| Crystal | System | Functional | Remark | Result |
|---|---|---|---|---|
| oxygen interstitial in melt-quenched amorphous InGaZnO4 (270 K/ps) | at a site where it rests at charge 0 as a peroxide ion, with O bonded to Ga at 1.90 Å, Ga at 2.04 Å, and O bonded to In at 2.31 Å, Zn at 2.31 Å, In at 2.63 Å | HSE06 (relaxed in HSE06) | a learned potential made the glass; not checked against measurements, and a related check on crystals missed; the RPA puts such levels lower in energy; one site in one model | (0/2-) level's depth below the conduction band minimum 0.98 eV |
| Zn atom occupying the B lattice site of a freestanding h-BN single layer | - | HSE06 | the conduction band edge is a weakly bound state; such values missed their lab check | (+/0) level's depth below the conduction band minimum 5.89 eV; (0/-) level's depth below the conduction band minimum 3.82 eV |
| N_O defect in a-In-Ga-Zn-O with a cation ratio of In:Ga:Zn = 2:2:1 | on the site of a host O formerly bound to In (2.10 Å), In (2.11 Å), In (2.16 Å) and In (2.65 Å) | HSE06 (relaxed in HSE06) | a learned potential made the glass; not checked against measurements, and a related check on crystals missed; one site in one model | (+/0) level's depth below the conduction band minimum 0.97 eV; (0/-) level's depth below the conduction band minimum 1.31 eV; (+/-) level relative to the valence band maximum 1.28 eV; (+/0) level relative to the valence band maximum 1.45 eV; (0/-) level relative to the valence band maximum 1.10 eV |
| H_i defect in amorphous In-Zn oxide, cation ratio In:Zn = 1:5 | site average | HSE06 (relaxed in HSE06) | a learned potential made the glass; not checked against measurements; the RPA puts such levels lower in energy | E_CBM − ε(+1/-1) (hydride only for q = -1) -0.96 eV |
| an O vacancy holding two H in amorphous In-Ga oxide (In:Ga = 1:5) | mean over sites | HISS | a learned potential made the glass; not checked against measurements | (2+/0) level's depth below the conduction band minimum 0.35 eV; trap depth below EC of the (+2/0) level, after any downhill migration hop in each charge state 0.37 eV |
| N on O's site in amorphous In-Zn oxide (In:Zn = 5:1) | at an O site originally bonded to Zn at 1.93 Å, In at 2.10 Å, In at 2.14 Å | HISS | a learned potential made the glass; not checked against measurements, and a related check on crystals missed; a single hole may be bound too weakly; one site in one model | (+/0) level's depth below the conduction band minimum 0.09 eV; (0/-) level's depth below the conduction band minimum 0.14 eV; (+/0) level relative to the valence band maximum 2.71 eV; (0/-) level relative to the valence band maximum 2.66 eV |
| N on O's site in amorphous In-Zn oxide (In:Zn = 2:1) | at an O site originally bonded to In at 2.05 Å, In at 2.11 Å, In at 2.13 Å | HSE06 (relaxed in HSE06) | a learned potential made the glass; not checked against measurements, and a related check on crystals missed; the RPA puts such levels lower in energy; one site in one model | (+/-) level's depth below the conduction band minimum 0.55 eV |
| peroxide O-O bond arising from self-trapping of holes (net charge +2) in amorphous In-Ga-Zn-O with [In]:[Ga]:[Zn] = 1:3:6 | on atoms within a few angstroms of one oxygen site at the valence band top, originally bonded to gallium at 1.86 Å, zinc at 1.92 Å and indium at 2.11 Å | HISS | a learned potential made the glass; not checked against measurements, and a related check on crystals missed; one site in one model | (2+/0) level's depth below the conduction band minimum 2.72 eV; (2+/0) level relative to the valence band maximum 0.82 eV |